Calculated properties

Crystal & Symmetry & System & Functional & Remark & Result \\
\hline
reaction SiN(CH3)2* → N(CH3)2* + Si* on Si/Ti-terminated C54-TiSi2(131) (axes a < b < c) & - & - & harmonic transition-state theory on RPBE//rev-vdW-DF2 & - & log10(k$_f$/s⁻¹) at 200 °C 10.7; log10(k$_f$/s⁻¹) at 300 °C 11.2; log10(k$_f$/s⁻¹) at 400 °C 11.5; log10(k$_{rev}$/s⁻¹) at 300 °C, per site at unit coverages 8.8 \\
surface-bound CH$_3$CH$_2$CH$_2$CH$_3$ on silicon-terminated Mo$_3$Si(110) & - & - & r²SCAN+rVV10//rev-vdW-DF2 & the same calculation in rev-vdW-DF2 missed its lab check on binding energies & free energy of adsorption with harmonic vibrational contributions at 200 °C and 10 Pa 0.70 eV; free energy of adsorption with harmonic vibrational contributions at 300 °C and 10 Pa 0.93 eV; free energy of adsorption with harmonic vibrational contributions at 400 °C and 10 Pa 1.16 eV \\
Ti(OMe)4 adsorbed on amorphous Al2O3 with 7.2 OH per nm² & - & adsorbed as the whole molecule, 0.90 per square nanometre & HSE06-D3//r²SCAN+rVV10 & not checked against measurements; one small patch, and a learned potential made the glass; counts from the monomer, though the vapour can be largely dimers; the surface is metastable, as it has a lower form & adsorption energy (negative if bound) -1.96 eV \\
bare W(110) surface & - & reaction [C5H14NSi]* + Mo(NMe2)4 → NMe2* + [C5H14NSi]Mo(NMe2)3* (Mo(NMe2)4 = tetrakis(dimethylamido)molybdenum) at a full inhibitor layer of (dimethylamino)trimethylsilane (bound by SiMe3(NMe2) → SiC5H14N* + ½ H2; 2.0 per nm²), in-plane cell area 1.48 nm², pressure of the gas 10 Pa & transition-state theory on r²SCAN+rVV10 & not checked against measurements; with estimated vibrations & lg(r$_{net}$ / s⁻¹) per site, competing pathways excluded, T = 150 °C -30.7; lg(r$_{net}$ / s⁻¹) per site, competing pathways excluded, T = 250 °C -26.0; lg(r$_{net}$ / s⁻¹) per site, competing pathways excluded, T = 350 °C -22.8 \\
F-terminated amorphous HfO$_2$ (6.7 F nm⁻²) & - & surface Hf atom (bonded to F and 5 O, and to O of the adsorbate; 3.3 Å below the adsorbate-free surface's top heavy atom) beside reacted acetic acid (split into C2H3O2 (on Hf) and H (on O)), adsorption density 0.84 nm⁻² & r²SCAN on r²SCAN+rVV10 geometries & one small patch, and a learned potential made the glass; the surface is metastable, as it has a lower form; other products may be lower & Bader effective charge of hafnium in the ground state 2.68 e; q$_{Bader}$(Hf) with the core hole (hole charge included) 2.83 e \\
(001)-oriented TiO$_2$/ZrO$_2$ superlattice in the rutile structure & - & 2/2 cation-plane stacking, stress-free, I$\bar{4}$ symmetry, parent rutile axes (a ≤ b) & PBEsol & not checked against measurements & lattice parameter a 4.729 Å; b 4.729 Å; c 3.096 Å; unit-cell volume per formula unit (V/Z) 34.63 Å³ \\
surface reaction SiHBr_ads → SiH_ads + Br_ads on tetragonal MoSi$_2$(110) terminated by both Mo and Si atoms & - & - & RPBE//rev-vdW-DF2 & - & barrier height from the adsorbed reactant to the transition state 0.42 eV \\
AlN(0001) with θ(NH$_2$) = 0.75 and θ(NH$_3$) = 0.25 on top-layer Al, holding the chemisorbed fragment from N-H* + MoCl$_5$ → N-MoCl$_4$* + HCl & - & H2 adsorbed, 1.00 nm² of surface per supercell & transition-state theory on rev-vdW-DF2//r²SCAN+rVV10 & not checked against measurements; the polar slab has an unscreened field; the precursor's own reaction is doubtful & log10[k$_{des}$,mol (s⁻¹)] at 250 °C 12.9; log10[k$_{des}$,mol (s⁻¹)] at 350 °C 12.8; log10[k$_{des}$,mol (s⁻¹)] at 450 °C 12.7 \\
amorphous InGaZnO4 & - & O atom (bonded to 1 In, 1 Ga and 1 Zn; 3.05 Å from the defect) at an O vacancy holding one H (charge +1; as H on metal; the missing O was bonded to 2 Ga and 1 Zn; nearest metals Ga at 1.8 Å, Zn at 2.0 Å, Ga at 2.8 Å, In at 2.9 Å and In at 3.4 Å) & r2SCAN & such values missed their lab check; a learned potential made the glass; includes a lasting rearrangement of the glass & C_Q (e²qQ/h) of ¹⁷O 5.20 MHz; electric-field-gradient (EFG) asymmetry η 0.23 \\
otherwise clean Si(001)-2×1 & - & reaction Cl* + H* → HCl(g) (recombinative desorption) at facing atoms of two dimer rows (Si-Cl and Ge-H), 2.36 nm² cell & transition-state theory on RPBE//r²SCAN+rVV10 & r2SCAN+rVV10 missed its lab check on barriers; a state with two lone dangling bonds may have a lower, spin-polarized form; the products lie above the transition state & log10 of k in 1/s for the activated step at a temperature of 400 °C 2.1; log10 of k in 1/s for the activated step at a temperature of 600 °C 4.7; log10 of k in 1/s for the activated step at a temperature of 800 °C 6.3; log10 of k in 1/s for the activated step at a temperature of 1000 °C 7.5 \\
polar orthorhombic (Pca21) Hf0.5Zr0.5O2 with Ce on 3.12% of the cation sites & - & stress-free, one quasi-random Zr16Hf15CeO64 cell & r2SCAN & - & average low-frequency dielectric constant at constant strain 24.4; static relative permittivity ε$_r$ along the long axis a at constant strain 21.1; static relative permittivity ε$_r$ along the b axis at constant strain 26.4; static dielectric constant parallel to the polarization axis c at constant strain 25.6 \\
wurtzite ZnO & P6$_3$mc, No. 186 & As dopant on a Zn site (As$_\text{Zn}$), 1×10²⁰ cm⁻³ of defects in the +3 charge state, neglecting phonon-carrier scattering & HSE06 (partly with r²SCAN force constants) + T-matrix and Boltzmann transport & the same calculation in r2SCAN missed its lab check on dopants that give free carriers & average inverse relaxation time for phonon-defect scattering at 1.5 THz (mass term only) 0.020 ns⁻¹; average inverse relaxation time for phonon-defect scattering at 2 THz (mass term only) 0.075 ns⁻¹; average inverse relaxation time for phonon-defect scattering at 3 THz (mass term only) 1.1 ns⁻¹; average inverse relaxation time for phonon-defect scattering at 4 THz (mass term only) 1.6 ns⁻¹ \\
3-layer stack of GaSe in AbbA BccB AbbA stacking & - & atomic planes listed from the bottom, A/B/C for anions and a/b/c for cations & rev-vdW-DF2 & not checked against measurements & interlayer gap d between layers 1 and 2 from the bottom, measured between facing atomic planes 3.219 Å; interlayer gap d between layers 2 and 3 from the bottom, measured between facing atomic planes 3.219 Å \\
breakdown of Zn(C$_2$H$_5$)$_2$ already adsorbed on molybdenum (110) into Zn(C$_2$H$_5$)* and C$_2$H$_5$* & - & - & rev-vdW-DF2 & the saddle has no imaginary mode on a rigid slab; it probably has a faster way to split & Zn-C separation at the saddle point for the dissociating bond 2.63 Å; Bader charge on the adsorbate in the transition state (net) -0.39 e; zero-point energy contribution to the forward activation barrier -0.02 eV \\
the reaction Ni(CH3C(O)CHC(CH2)O)* → Ni* + CH3C(O)CHC(CH2)O* on Si-terminated NiSi2(111) & - & - & RPBE//rev-vdW-DF2 & this method puts whole depositions too far uphill & surface reaction energy ΔE, each adsorbate in its own cell 0.09 eV \\
Si-terminated MnP-type RhSi(011) with one Si atom replaced by Mo at a depth of 2.6 Å & - & cell edges b₀ < a₀ < c₀ & RPBE on rescaled rev-vdW-DF2 geometries & the same calculation in rev-vdW-DF2 missed its lab check on pure metals & substitution energy of Mo for Si relative to bulk Mo and bulk Si 2.74 eV \\
amorphous SiO$_2$ surface bearing 4.1 OH groups per nm² & - & butylphosphonic acid adsorbed, 1.45 nm² of surface per supercell & transition-state theory on optB88-vdW//r²SCAN+rVV10 & not checked against measurements; one patch of a glass that a learned potential made; the slab has a lower form & Arrhenius activation energy of molecular desorption at 250 °C 1.65 eV; log10[k$_{des}$,mol (s⁻¹)] at 150 °C 1.0; log10[k$_{des}$,mol (s⁻¹)] at 250 °C 4.8; log10[k$_{des}$,mol (s⁻¹)] at 350 °C 7.3; log10[k$_{des}$,mol (s⁻¹)] at 450 °C 9.1 \\
bare Cu(111) & - & reaction C2H3O2* → CH3* + CO2 at a full inhibitor layer of acetic acid (bound by AcOH → C2H3O2* + ½ H2; 6.7 per nm²), 1.48 nm² cell & r²SCAN+rVV10 & this method missed its lab check on layers' densities and losses; a surface atom is also pulled from its site & activation energy E$_a$ 2.70 eV \\
a-Si$_3$N$_4$ with 4.3 NH$_2$/nm² and 4.3 NH/nm² & - & reaction [CHO2]* + MoCl5 → Cl* + [CHO2]MoCl4 at a full inhibitor layer of HCOOH (bound by HCOOH + NH2* → CHO2* + NH3; 4.3 per nm²), less one molecule per cell,, 1.16 nm² of surface per supercell & rev-vdW-DF2//r²SCAN+rVV10 & not checked against measurements; its edge-sharing tetrahedra may be unusually reactive; one patch of a glass that a learned potential made; the slab has a lower form & ΔE, separated reactants → adsorbed products -0.08 eV \\
amorphous In-Ga-Zn-O (In:Ga:Zn = 2:1:1) & - & O atom (bonded to 1 In, 1 Ga and 1 Zn at 1.81 to 2.05 Å), melt-quench model no. 1, without defects & r²SCAN with semicore states & such values missed their lab check; a learned potential made the glass & C_Q (e²qQ/h) of ¹⁷O 5.43 MHz \\
4H-SiC & P63mc & Ni on C's site, 4H polytype, quasi-cubic (k) C site, neutral & HSE06 & from a small supercell, whose images affect the defect strongly & distance between Ni and its 2 nearest Si neighbours 2.04 Å; Ni–Si stretching force constant for the 2 nearest Si neighbors 17.3 eV/Å²; Ni–Si distance (3rd to 4th nearest Si atoms) 2.12 Å; Ni–Si stretching force constant for the 3rd to 4th nearest Si atoms 11.5 eV/Å² \\
gas-phase dissociation Hacac → acac + H & - & parent molecule: acetylacetone (enol), acac: the neutral radical of the acetylacetonato ligand & ωB97M-V//ωB97X-D3(BJ) & not checked against measurements & bond dissociation energy at 0 K 4.04 eV \\
gaseous MoO2HCl⁺ & - & doublet, rearranged, cation of: chlorohydridodioxomolybdenum & ωB97X-D3(BJ) & - & minimum O atomic spin population (Hirshfeld) -0.01; maximum Hirshfeld spin population on a single O atom 0.04; Hirshfeld spin density on H 0.00; Hirshfeld spin density on Cl 0.04 \\
aqueous [SnF$_3$(OH)(H$_2$O)$_2$] complex & - & octahedral, S = 0 & ωB97M-V/SMD//B3LYP-D4 with no outer waters & - & HOMO level -11.408 eV; orbital energy of the possibly diffuse LUMO 0.045 eV; implicit solvation energy -193.8 kJ mol⁻¹; molecular dipole moment 15.12 D \\